Calculated properties

Mg3NbSbO8 (R3m) was studied in r2SCANh, where its enthalpy of mixing ΔH_mix from the R-3m end members Mg3Sb2O8 and Mg3Nb2O8 equals -0.787 meV/atom.